Simulation summary

alpha-aluminium oxide, complex formed by germanium replacing aluminum and an oxygen vacancy defect, spin magnetic moments of 0 and 1 μB in charge states +1 and 0, respectively by HISS (remark: such values missed their lab check) → vertical emission energy for radiative capture of an electron by the defect in charge state +1 1.51 eV, vertical photoionization energy for electron emission from charge state 0 4.40 eV, vertical PL energy, valence band hole captured by the defect at q = 0 5.04 eV, vertical photoionization energy for hole emission from charge state +1 7.94 eV
amorphous In-Zn-O with In:Zn = 5:1, O atom (bonded to 4 In; 2.50 Å from the defect) at an O vacancy holding one H (charge -1; as H on metal; the missing O was bonded to 4 In; nearest metals In at 2.0 Å, In at 2.2 Å, In at 2.3 Å, In at 2.4 Å and Zn at 3.3 Å) by r2SCAN meta-GGA (remark: such values missed their lab check; a learned potential made the glass; it may ionize in a larger cell; metals trap two of the electrons, and in HSE06 such forms are almost never as stable as charge +1) → C_Q (e²qQ/h) of ¹⁷O 1.84 MHz, electric-field-gradient (EFG) asymmetry η 0.41
thermal ALD of Ir on Ir(111) from IrH(PF3)4, then O3, then H2, doses: 10 Pa for 2 s then 100 Pa for 10 s then 100 Pa for 10 s, with 5 s purges by a mean-field microkinetic model on r²SCAN+rVV10//rev-vdW-DF2 (worse than guessing on published processes) (remark: this model missed its lab check; saturation is unsure, as dense layers rebuild the surface; self-limited growth; not yet steady) → net growth per cycle (GPC) of Ir at 100 °C 1.2 atoms/nm²
porous OSG low-k dielectric (SiCOH) with Si:CH3 = 3:2 (represented by Si27C18O45H54), reaction Si-CH3 + CH3OH → Si-OCH3 + CH4 of one molecule with one Si-CH3 bond, one 1.84 Å Si–C bond chosen for a low transition state, attacked Si bonded to 3 O and 1 C, leaving C bonded to 3 H and 1 Si at 110°, 111° and 111° to the bond, before the molecule arrives by r²SCAN+rVV10 (remark: the glass is a bond-switching model) → Bader charge on Si at the site of attack 3.16 e, Bader charge of the leaving carbon -0.75 e
amorphous In-Zn-O with In:Zn = 1:1, Zn atom (with a share of the trapped electrons; neighbours O at 1.87, 1.94 and 2.05 Å; nearest metal In at 2.71 Å; 2.23 Å from the defect) at an O vacancy (charge 0; the missing O was bonded to 1 In and 3 Zn; nearest metals In at 1.5 Å, Zn at 1.9 Å, Zn at 2.2 Å, Zn at 2.9 Å and Zn at 3.3 Å) by r2SCAN meta-GGA (remark: a learned potential made the glass) → n_s(defect) − n_s(no defect) within the same atom's sphere 0.05
slab model of the orthorhombic Pca21 Hf0.5Zr0.5O2 (111) surface (free-standing, 6 cation layers), polar axis c, Hf and Zr in alternate planes, with 1 × (OH⁻ added on the positive face and H⁺ added on the negative face), doped with 1 Sr for Hf and 1 O vacancy per 45 Å² cell, dopants in the outermost cation layer at the polarization's negative face by r²SCAN+rVV10 (remark: not checked against measurements; includes a lasting rearrangement of the host) → mean change on doping in the bond vectors of cation layer 1, counted from the polarization's positive face 0.00 Å, mean change on doping in the bond vectors of cation layer 2, counted from the polarization's positive face 0.00 Å, mean change on doping in the bond vectors of cation layer 3, counted from the polarization's positive face 0.01 Å, mean change on doping in the bond vectors of cation layer 4, counted from the polarization's positive face 0.03 Å, mean change on doping in the bond vectors of cation layer 5, counted from the polarization's positive face 0.12 Å, mean change on doping in the bond vectors of cation layer 6, counted from the polarization's positive face 0.69 Å
O out-diffusion at the Ru(10-10) surface, surface coverage of 14.4 O atoms per nm², 10 per supercell, most weakly adsorbed atom going from its most favorable site no deeper than 2.15 Å to its most favorable surface site, the rest left on the surface by RPBE on rescaled rev-vdW-DF2 geometries (remark: not checked against measurements) → overall energy barrier without zero-point correction 0.80 eV
heavily doped InAs (F-43m) with 3.12% substitution of In by Sc ([Sc] = 5.6×10²⁰ cm⁻³), periodically repeated neutral dopants, r2SCAN+rVV10 lattice constants of the pristine host, site symmetry -43m by r2SCAN meta-GGA (remark: not checked against measurements) → avg. NN bond length at the Sc atom 2.623 Å, Sc displacement from the substitutional site 0.00 Å, average first-nearest-neighbor (1NN) distance at the host site prior to substitution 2.634 Å
gas-phase dissociation InMe2(NMe3) → InMe(NMe3) + CH3 by CCSD(T)//ωB97X-D3(BJ) (remark: not checked against measurements) → ΔE_diss(0 K) 1.28 eV
diffusion of Zn within the plane of the Σ3 (111)/[1-10] symmetric tilt GB of FCC Rh by RPBE (remark: the same calculation in r2SCAN missed its lab check) → relative energy of substitutional Zn, referenced to the most stable Zn state there 0.00 eV, energy of the Zn–vacancy pair on the Rh lattice sites above the Zn ground-state configuration there 1.47 eV
amorphous Ga-Zn oxide (Ga:Zn = 5:1), O atom (bonded to 3 Ga; 3.92 Å from the defect) at interstitial H (charge +1; as a hydroxyl; nearest metals Ga at 2.4 Å, Ga at 2.4 Å, Ga at 2.8 Å, Ga at 3.0 Å and Ga at 3.1 Å) by HSE06 on r²SCAN geometries (remark: such values missed their lab check; a learned potential made the glass) → C_Q (e²qQ/h) of ¹⁷O 5.78 MHz
gaseous TaF5(PMe3), name: pentafluoro(trimethylphosphine)tantalum by binary-encounter-Bethe (BEB) theory on G0W0 levels//ωB97X-D3(BJ) (remark: not checked against measurements) → peak electron-impact total ionization cross section (TICS) 21.7 Å², electron energy at the ionization cross section maximum 92 eV